First-principles data

DFT-HSE06 gives C on Si's site near the interface of nitrided SiO2 on the polar faces of 4H-SiC (0.7 Å into the 4H-SiC from interface 1, the Si face, (0001), of 4H-SiC against nitrided SiO2, at a site bonded to 3 C + 1 N) (remark: one site in one model; this method missed its lab check) an effective correlation energy U (charge +1) of 0.81 eV, an effective correlation energy U (charge 0) of 2.76 eV and an effective correlation energy U (charge -1) of 0.00 eV. HISS gives a Ga-site vacancy close to the Al2O3/In0.5Ga0.5As(110) interface (1.0 Å into the In0.5Ga0.5As from interface 1, the upper (110) face of In0.5Ga0.5As against Al2O3, at a site bonded to 3 As + 1 O) (remark: one site in one model; includes a wider rearrangement of the stack; the carrier is trapped on other atoms nearby; not converged with the cell's size; the same calculation in HSE06 missed its lab check) an effective correlation energy U (charge -1) of 1.07 eV and an effective correlation energy U (charge -2) of -0.10 eV.